Formula	Space group	System	Theory	Remark	Result
Ho2FeC4	Ibam	(010) surface, ending in Ho over C	DFT (r2SCAN)	-	shift of the outer Ho atoms toward the vacuum, relative to the slab midplane -0.12 angstrom
BK3P2	C2/c, #15	(11-1) surface, K termination above P, from the bulk band edges	r2SCAN+rVV10	-	VBM depth below vacuum 3.1 eV
tetragonal scheelite BiO4V	I41/a, #88	(101) surface, Bi termination above O, from the bulk band edges	DFT (r2SCAN)	-	CBM depth below vacuum 3.7 eV
Mg2SnGeN4	Pmn21	Mg vacancy, in equilibrium with the phases into which the crystal would decompose	r2SCAN with HSE06 band edges	-	defect formation energy at the valence band maximum (q = +4) 3.66 eV; defect formation energy at the valence band maximum (q = +3) 3.80 eV; defect formation energy at the valence band maximum (q = +2) 4.20 eV; defect formation energy at the valence band maximum (q = +1) 5.32 eV; defect formation energy at the valence band maximum (q = -1) 7.01 eV; defect formation energy at the valence band maximum (q = -2) 8.96 eV
MnO8Tc2	C2/m, #12	-	r2SCAN+rVV10	-	E_exfol 24.5 meV/Å²; E_exfoliation 64 meV/atom; ionisation energy I of the free-standing layer 6.94 eV; electron affinity of the monolayer 5.54 eV
CsP7	Pbcm, #57	(100) surface, P termination above 2 P	r2SCAN+rVV10	-	isotropic part of the surface stress tensor (positive for tension) 0.0 N/m
Ca6MoO8	I4/mmm, #139	-	r2SCAN+U	-	distance to the convex hull 9 meV/atom; mass per unit volume 3.63 g cm⁻³
BrCY	C2/m, #12	-	r2SCAN+rVV10	-	cell volume per atom 21 Å³ per atom
Bi10O12(SeO4)3	C2	(100) surface, ending in O over Bi, from the bulk band edges	hybrid DFT (HSE06)	-	CBM depth below vacuum 3.3 eV
CdS5Zn4	P3m1, #156	-	r2SCAN with HSE06 band edges	only lower bounds	p-type Fermi-level pinning energy relative to the valence band maximum -0.51 eV; n-type pinning energy below the conduction band minimum 0.15 eV
SbSiTe3	R-3, #148	substitutional N impurity at the Te site (NTe)	r2SCAN+rVV10 with HSE06 band edges	-	acceptor ionization energy (0/-) 0.01 eV; E_CBM - E(0/-) 0.91 eV
chalcopyrite CuGaS2	-	substitutional Mg impurity at the Ga site (MgGa), in the growth environment that most promotes this defect	r2SCAN with HSE06 band edges	-	defect formation energy at the valence band maximum (q = 0) 0.97 eV; defect formation energy at the valence band maximum (q = -1) 1.06 eV